Simulation summary

1. a-InGaZnO4 cooled at a rate of 3 × 10¹² K/s, O atom (bonded to 2 In and 1 Ga; to 1 In, 1 Ga and 1 Zn without the defect; 3.72 Å from the defect) at an O vacancy (charge 0; the missing O was bonded to 2 In and 1 Zn; nearest metals In at 1.8 Å, In at 1.9 Å, Zn at 2.0 Å, Ga at 3.0 Å and Zn at 3.4 Å): LAK on r²SCAN geometries (remark: such values missed their lab check; a learned potential made the glass) ¹⁷O QCC (C_Q) 4.74 MHz